Simulation summary

| Formula | Space group | Case | Functional | Remark | Formation enthalpy [eV] | measured |
|---|---|---|---|---|---|---|
| SnGeSi2O8 | Cmm2 | neutral Sn-on-Si antisite (site 2 of 2), 24-atom cell, from the pure elements | DFT (PBE) | doubtful | 3.95 | - |
| Ge7 Si3 | R3m | neutral V_Ge (site 1 of 7), Ge-rich limit, 40-atom supercell | revPBE | doubtful: it includes the strain energy of another functional's geometry | 2.12 | - |
| diamond cubic Si | Fd-3m | neutral V_Si, pure-element reservoirs, 32-atom supercell | DFT (PBE) | - | 3.75 | Si (Fd-3m): vacancy formation energy 3.6 eV (error 0.2 eV) |
| Ga1 Te1 | - | neutral V_Te in a sheet, Te-rich limit, 36-atom supercell | DFT (PBEsol) | - | 2.45 | - |
| nickeline (NiAs) | P63/mmc | neutral V_Ni, As-rich limit, 32-atom supercell | DFT (PBE) | doubtful: it includes the strain energy of another functional's geometry | -0.04 | - |
| Cd2Sn2SSe3 | R3m | neutral Cd interstitial, 32-atom cell, from the pure elements | RPBE | doubtful: it includes the strain energy of another functional's geometry | 3.88 | - |
| Al2 Li1 Na1 O4 | C2/m | neutral Na_Li, pure-element reservoirs, 32-atom supercell | DFT (PBE) | doubtful: it includes the strain energy of another functional's geometry | 0.97 | - |
| Mo2 S1 Se3 | P3m1 | neutral V_Se (site 2 of 3), pure-element reservoirs, 24-atom supercell | PBE+D3(BJ) | - | 3.02 | - |
| Co1 Ni1 Si2 | Pmc21 | neutral V_Si (next to 4 Co, 2 Ni and 2 Si), pure-element reservoirs, 32-atom supercell | DFT (PBE) | doubtful: it includes the strain energy of another functional's geometry | 2.85 | - |
| Co3 Ni1 Si8 | Pm-3m | neutral V_Si, pure-element reservoirs, 24-atom supercell | SevenNet-l3i5 (machine-learned potential) | - | 1.65 | - |
| Cu1 Na1 O2 | Cmcm | neutral Na_i, pure-element reservoirs, 32-atom supercell | DFT (PBEsol) | doubtful | -1.38 | - |
| Ge2 N4 Si1 | I-42d | neutral Li_i, pure-element reservoirs, 28-atom supercell | MACE-MPA-0 (machine-learned potential) | - | 1.05 | - |
| MgZnO2 | P3m1 | neutral Zn-on-Mg antisite, 36-atom cell, from the pure elements | optB88-vdW | doubtful: it includes the strain energy of another functional's geometry | 2.69 | - |
| K3Ta2NbO9 | P4/mmm | neutral F interstitial, 30-atom cell, from the pure elements | DFT (PBE) | doubtful: it includes the strain energy of another functional's geometry | 0.74 | - |
| Cd2 S1 Se1 | P-4m2 | neutral V_S, (001) biaxial strain ε = +3%, 32-atom cell, relative to the pure elements | PET-OMat-S (machine-learned potential) | - | 2.71 | - |
| Ca1 O6 V2 | C2/m | neutral H_i, pure-element reservoirs, 27-atom supercell | DFT (PBEsol) | - | -0.04 | - |
| In4TeSeS2 | P3m1 | neutral Cu interstitial, under -1.5% of biaxial strain in the (0001) plane (on the ordered crystal's own axes), 32-atom cell, from the pure elements | r2SCAN+D3(BJ)+SOC | doubtful: it includes the strain energy of another functional's geometry | 1.58 | - |
| B4 C4 Ca1 Ti1 | P4/m | neutral B_C, pure-element reservoirs, 40-atom supercell | PET-MAD-S 1.6 (machine-learned potential) | - | 0.72 | - |
| Al1 As1 Ga1 N1 | P3m1 | neutral As_i, pure-element reservoirs, 36-atom supercell | DFT (PBEsol) | - | 0.99 | - |
| Li2AuCd | Fm-3m | neutral Cd vacancy, 32-atom cell, from the pure elements | PET-OMat-S (machine-learned potential) | - | 0.48 | - |
| Hf1 Se4 Ti1 | P-3m1 | neutral V_Hf, pure-element reservoirs, 24-atom supercell | PBE+D3(BJ) | - | 6.69 | - |
| Ag1 Au3 Cu1 Sn3 | Pm | neutral V_Au (site 2 of 3), pure-element reservoirs, 32-atom supercell | PET-OMAD-S (machine-learned potential) | - | 0.56 | - |
| fluorite-type LaH2 | - | neutral V_La, H-rich limit, 48-atom supercell | DFT (PBEsol) | - | 1.67 | - |
| Hg1 Se1 Te2 Zn2 | P3m1 | neutral Hg_Te (next to 4 Zn), pure-element reservoirs, 24-atom supercell | DFT (PBEsol) | - | 2.39 | - |
| HfTiGeSi3 | C2 | neutral Hf-on-Ge antisite, 36-atom cell, from the pure elements | DFT (PBE) | doubtful: it includes the strain energy of another functional's geometry | 1.29 | - |
| Au7 In1 O4 | C2/m | neutral O_i, pure-element reservoirs, 36-atom supercell | DFT (PBE) | - | -1.10 | - |
| Ge5SiN8 | I-4 | neutral Ge vacancy (site 1 of 2), 28-atom cell, from the pure elements | PET-OMat-S (machine-learned potential) | - | 7.65 | - |
| Ni2 Pt1 | P-3m1 | neutral Ni_Pt, Pt-rich limit, 27-atom supercell | PET-OMat-S (machine-learned potential) | - | 0.03 | - |
| Ac1 Ba3 | P63/mmc | neutral V_Ba, Ba-rich limit, 24-atom supercell | DFT (PBEsol) | - | 1.27 | - |
| Ir3 O8 Ru1 | Cmmm | neutral V_O (site 2 of 3), pure-element reservoirs, 24-atom supercell | RPBE | doubtful: it includes the strain energy of another functional's geometry | 3.10 | - |
| O7 Sc2 Sn2 | Fd-3m | neutral V_Sc, pure-element reservoirs, 44-atom supercell | DFT (PBEsol) | - | 13.07 | - |
| Ge1 Mg2 O6 Si1 | R3 | neutral Ge_i, pure-element reservoirs, 40-atom supercell | DFT-LDA | doubtful: it includes the strain energy of another functional's geometry | 6.76 | - |